| Crystal | Symmetry | Functional | Result |
|---|---|---|---|
| La4Ni3Au | Pmm2 | r2SCAN meta-GGA | Au 5d electron count per atom (filled states) 9.5; DOS-weighted average of E − EF over occupied Au 5d states -5.30 eV |
| GdTi2O5 | Pbam, #55 | r²SCAN+U | Gd 5d electron count per atom (filled states) 1.1; gadolinium 5d band centre (filled states only, valence band top at zero) -5.64 eV; Gd 4f electron count per atom (filled states) 7.1; gadolinium 4f band centre (filled states only, valence band top at zero) -5.61 eV; Ti 3d electron count per atom (filled states) 2.0; titanium 3d band centre (filled states only, valence band top at zero) -5.02 eV |